Computed values

Calculations on a surface Pt atom (bonded to 9 Pt, and to N of the adsorbate; 0.2 Å above the adsorbate-free surface's top heavy atom) beside intact adsorbed pyridine on bare Pt(111) (coverage 0.94 per nm²) with RPBE ΔSCF on r2SCAN+rVV10 geometries (remark: its lab check passed, but had no case like this) yield a core-level Pt 4f7/2 binding energy (from the Fermi level, calibrated to one measured line) of 71.14 eV and a core-level Pt 4f7/2 binding-energy shift (relative to the substrate's own line) of 0.08 eV.
Calculations on the v_Si–Sn_Ge center in zinc blende SiGe (an ordered alloy, charge -1, spin 1/2, about Cs symmetry, nucleus: Si with 3 Ge at 2.39 to 2.45 Å and 1 Sn at 2.73 Å, 4.29 Å from the atom with the most spin, mean of 2 alike) with HSE06 (remark: sensitive to the k-mesh; the isotropic part lacks core polarization) yield an isotropic ²⁹Si hyperfine coupling a of -75.1 MHz and an axial ²⁹Si hyperfine coupling b (A∥ = a + 2b) of -10.4 MHz.
With r2SCAN, we obtain for GaSb (F-43m) (strained along the (100) plane normal, no lateral cell relaxation) a true tensile stress (at 1.2% tensile strain) of 1.01 GPa, a true tensile stress (at 3% tensile strain) of 2.46 GPa, a true tensile stress (at 6% tensile strain) of 4.70 GPa, a true tensile stress (at 9% tensile strain) of 6.73 GPa, a true tensile stress (at 12% tensile strain) of 8.49 GPa and a true tensile stress (at 15% tensile strain) of 9.97 GPa.
With r2SCAN, we obtain for the point defect As_Al in α-Al₂O₃ (total magnetic moment 1 μB for q = +1 and 0 μB for q = 0) (remark: one charge is never the lowest (negative U); this method missed its lab check) a transition level above valence band (+1/0) of 2.66 eV and a transition level below conduction band (+1/0) of 4.49 eV.
With CCSD(T)//ωB97X-D3(BJ), we obtain for the protonolysis reaction Rh(CH₃O)₂Cl(g) + CH₃OH(g) → Rh(CH₃O)₃(g) + HCl(g) (remark: the same calculation in ωB97M-V missed its lab check on activation energies; the saddle lies below the separated products; its basis overbinds saddles with such heavy atoms, so the barrier is probably too low) an activation enthalpy at 298 K (from separated reactants, singlet path) of 45.9 kJ/mol.
Calculations on the point defect Sb_Sc in ScAl (Pm-3m) with optB86b-vdW on r2SCAN geometries (remark: not checked against measurements; may not be converged with the cell's size) yield a solution energy (against bulk Sb and bulk Sc) of 1.82 eV.
Calculations on the Cl_C–As_Si center in 4H-SiC (P6₃mc) (hh configuration (C at an h site, Si at an h site), magnetic moment 0 μB in charge state 0 and 1 μB in charge state -1) with HSE06 + one-dimensional multiphonon theory (remark: depends on the cell's size; such values missed their lab check badly, and real capture can be far faster) yield a direct multiphonon capture cross-section at 300 K (electron capture at charge 0) of 3.5e-17 cm², a direct multiphonon capture cross-section at 150 K (electron capture at charge 0) of 7.4e-18 cm², a direct multiphonon capture cross-section at 450 K (electron capture at charge 0) of 8.2e-17 cm², a direct multiphonon capture coefficient at 300 K (electron capture at charge 0) of 7e-10 cm³/s and an activation energy of the capture cross-section near 300 K (electron capture at charge 0) of 0.06 eV.
With r2SCAN-D4/SMD//B3LYP-D4, we obtain for the wet-etch step in which HF and H₃O⁺ in water jointly break the Zr-O bond of the ZrO₂ cluster model Zr(OH)₂F-OZr(OH)₃ (pathway with the new ligand coordinating to the metal first, 3 additional explicit waters, preformed etchant complex at 1 mol/L) (remark: this method missed its lab check; the metal has fewer neighbors than in many solids, so may react far more easily than its film; the metal may hold too few waters; ωB97M-V's barriers on metals are below measured ones; forms with a further bridge, which can be much lower, were left out) a Gibbs energy barrier at 25 °C (largest rise from the reactants or any minimum reached first) of 47.2 kJ/mol and a log10 of the Eyring rate per bond in s⁻¹ (25 °C, 1 mol/L of preassociated etchant) of 4.5.
Calculations on the band of the Mo-C stretch of C bonded to Mo and O (one mode per cell) at the reacting site after the step Mo(CO)6 → Mo(CO)5* + CO on OH-terminated α-cristobalite SiO₂(101) with 4.9 single Si-OH groups per nm² (1.6 nm² supercell) with PBEsol (remark: not checked against measurements; the product may have lower forms) yield an infrared intensity (per cell, field normal to the surface) of 0.1 km/mol.
With rev-vdW-DF2//r2SCAN+rVV10, we obtain for the reaction Ga* + 3 F* + en(g) → Ga vacancy + GaF3(en)(g) (en = ethylenediamine) at a top Ga atom (originally bonded to 3 F and 2 O) on fluorinated β-Ga₂O₃ (010) surface with an F coverage of 11.6 nm⁻² (surface unit cell of 1.37 nm²) (remark: not checked against measurements; the surface is metastable, as it has a lower form) an overall reaction energy per atom removed of 2.08 eV.
With harmonic transition-state theory on RPBE//rev-vdW-DF2, we obtain for the reaction Ru(cymene)(chd)* + O* → Ru(cyclo[CH2CHCHCHCHCH])(cymene)* + OH* on Ru(10-11) (chd: 1,3-cyclohexadiene, cymene: p-cymene) (remark: an adsorbate's ring lies on the surface, and has nearly left its metal) a log10 of the backward rate constant in s⁻¹ (300 °C, per site at unit coverages) of -18.4.
With LDA, we obtain for a 4-layer stack of GaSe in AbbA CaaC BccB CbbC stacking (stacking notation starts at the bottom, capitals mark anions) (remark: not checked against measurements) a mean electrostatic potential at layer 2's atoms minus layer 1's (from the bottom) of 41.2 mV, a mean electrostatic potential at layer 3's atoms minus layer 2's (from the bottom) of 31.0 mV and a mean electrostatic potential at layer 4's atoms minus layer 3's (from the bottom) of -11.5 mV.
Calculations on an O atom (bonded to 1 In, 1 Ga and 1 Zn; 2.74 Å from the defect) (the lower in coupling of 2 such) at an O vacancy (charge +2; the missing O was bonded to 2 Ga and 1 Zn; nearest metals Ga at 2.0 Å, Zn at 2.2 Å, Ga at 2.2 Å, Ga at 2.9 Å and Ga at 2.9 Å) in amorphous 1:3:2 indium-gallium-zinc oxide with LAK on r2SCAN geometries (remark: such values missed their lab check; a learned potential made the glass) yield a quadrupole coupling C_Q of ¹⁷O of 5.16 MHz.
With HSE06 ΔSCF on r2SCAN+rVV10 geometries, we obtain for an S atom (in C2H5S; bonded to C, and to 2 Zr of the surface) of reacted EtSH (split into C2H5S (on Zr) and H (on O)) on bare, unpassivated (001) surface of the monoclinic polymorph of ZrO₂ (θ = 0.93 nm⁻²) (remark: its lab check passed, but had no case like this; the surface is metastable, as it has a lower form; other products may be lower) a core-level S 2p3/2 binding energy (from the vacuum level of the adsorbate-free surface, calibrated to one measured line) of 167.16 eV.
With harmonic transition-state theory on RPBE//rev-vdW-DF2, we obtain for the dissociation of adsorbed SiH₃Cl into adsorbed SiH₂Cl and H on the Cl-covered, Si-terminated NbSi₂(10-12) surface (9.1 Cl nm⁻²) (1.53 nm² surface supercell) (remark: the surface itself rearranges; the layer rearranges into a lower form than its reference; an adsorbed state may be short-lived; the layer has a lower arrangement that the search missed; counts from the reactant's rearranged layer; the top may be too high, as its layer is in a higher form than the reactant's; the search may have missed a lower arrangement of the layer; may include a further rebuilding of the surface; the barrier may be far too high, as the top wasn't joined to the reactant; no saddle, as the path falls straight to the products; the reactant is unbound in this method, so this means little) a log10 of the forward rate constant in s⁻¹ (200 °C) of 0.1, a log10 of the forward rate constant in s⁻¹ (300 °C) of 1.8 and a log10 of the forward rate constant in s⁻¹ (400 °C) of 3.0.
With r2SCAN-D4//ωB97X-D3(BJ), we obtain for the reactant complex of the gas-phase abstraction Cu(Me-amd) + Cl → Cu(CH3NC(CH2)NCH3) + HCl (doublet; Me-amd: N,N'-dimethylacetamidinate) (remark: not checked against measurements) an enthalpy at 298 K relative to the separated reactants of -376.7 kJ/mol.
With ωB97M-V/SMD//B3LYP-D4 with no outer waters, we obtain for [Zr(C₅H₈NO₄)(OH)₃(H₂O)](aq) (distorted octahedral, singlet, ligand bound by 2 carboxyl O, protonated at amine N; ligand, in any protonation state: L-glutamate) an intrinsic atomic orbital charge on Zr of 1.70 e, an intrinsic atomic orbital charge on the L-glutamate ligand of -0.43 e, a mean intrinsic atomic orbital charge per hydroxide ligand of -0.46 e, an intrinsic atomic orbital charge on the water ligand of 0.11 e and an intrinsic atomic orbital charge on the most positive H of 0.430 e.
With r2SCAN, we obtain for a Ga atom (bonded to 4 O; 2.76 Å from the defect) at interstitial H (charge +1; as a hydroxyl; nearest metals Zn at 2.4 Å, Zn at 2.4 Å, In at 2.5 Å, In at 2.6 Å and Ga at 2.7 Å) in amorphous 2:1:2 indium-gallium-zinc oxide (remark: not checked against measurements; a learned potential made the glass; without the cell's charged background, about 0.2 eV higher per unit of positive charge; with the core hole its sign may differ) an initial-state Ga 1s binding-energy shift (relative to its element's mean in the defect-free film) of 0.32 eV and an initial-state Ga 1s binding-energy shift (relative to the same atom without the defect) of 0.15 eV.
Calculations on an O atom (neighbours Ga at 1.86 Å (which has 4 O), Ga at 1.91 Å (4 O), Ga at 2.06 Å (5 O); 1.6 Å from the defect) at an O vacancy (charge +2; the missing O was bonded to 2 Ga and 1 Zn; nearest metals Ga at 2.0 Å, Ga at 2.1 Å, Zn at 2.5 Å, Ga at 3.6 Å and Zn at 3.7 Å) in amorphous GaZnO_x (Ga/Zn = 5/1) with r2SCAN (remark: such values missed their lab check; a learned potential made the glass) yield a quadrupole coupling C_Q of ¹⁷O of 6.00 MHz and a field-gradient asymmetry η of 0.27.
Calculations on the point defect Ag_Ta in ferroelectric LiTaO₃ (R3c) with DD-RSH-CAM (remark: a further charge may be stable) yield a lowest stable charge of -4 e.
With PBEsol on r2SCAN geometries, we obtain for an extra V atom in amorphous W64B20N16 (relaxed from the largest voids, mean over sites) (remark: the same calculation in r2SCAN missed its lab check; a learned potential made the glass; some hops don't start from their lowest state; single hops understate the barrier to diffusion) a barrier of the easiest single hop of 1.99 eV and a solution energy at the easiest hop's saddle (against bulk V) of 1.34 eV.
With LDA + Landauer transport, we obtain for the Mn impurity in a Σ13 [001](510) symmetric tilt boundary of BCC Mo (taking the place of molybdenum atoms, 1.32 solute atoms per square nanometre) (remark: the same calculation in r2SCAN missed its lab check on pure metals' clean boundaries; the functionals differ widely on the added resistance; what a magnetic solute adds depends strongly on the functional; the functionals differ on the solute's moment; may not be converged; its magnetic state is unsure) a specific resistance added to the clean boundary's of 0.004 fΩ m², a specific resistance of 0.554 fΩ m², a mean electron reflection probability of 41.6 % and a Landauer conductance per area of 0.7507 ×10¹⁵ S/m².
With rev-vdW-DF2//r2SCAN+rVV10, we obtain for the etch step *TiF + *O + HF(g) + H2O(g) → *TiF-F + *O-H + H2O(g) (HF splitting its H-F bond over TiF and O, with H2O as the proton's relay) on (110)-oriented rutile TiO₂ whose fluorinated surface holds 5.2 terminal and 5.2 bridging F ligands per square nanometre (surface unit cell of 1.15 nm²) (remark: not checked against measurements; a higher saddle may lie on the way; sensitive to the slab's thickness; the saddle covers only a later part of the step; the surface is metastable, as it has a lower form) an activation barrier (from the adsorbed state) of 0.85 eV and a transition-state energy (relative to the separated reactants) of 0.13 eV.
Calculations on Ti on Al's site next to Zn on Al's site in wurtzite AlN (P63mc) (charge -1, spin 1/2, about Cs symmetry, nucleus: Al with 4 N at 1.86 to 1.89 Å, 3.01 Å from the atom with the most spin, mean of 2 alike) with r2SCAN on HSE06 geometries (remark: the isotropic part lacks core polarization) yield an isotropic ²⁷Al hyperfine coupling a of 15.3 MHz and an axial ²⁷Al hyperfine coupling b (A∥ = a + 2b) of 0.70 MHz.